Simulation summary

cubic Y2O3 [Ia-3], interstitial H, charge 0, spin 1/2, about C3 symmetry, nucleus: Y with 6 O at 2.26 to 2.33 Å and 1 H at 2.44 Å, 2.44 Å from the atom with the most spin, mean of 4 alike by HSE06 (remark: this charge is never the stable one; the isotropic part lacks core polarization) → ⁸⁹Y principal hyperfine coupling constant (smallest in magnitude) 7.22 MHz, ⁸⁹Y principal hyperfine coupling constant (intermediate in magnitude) 8.14 MHz, ⁸⁹Y HFC principal value (largest in magnitude) 8.21 MHz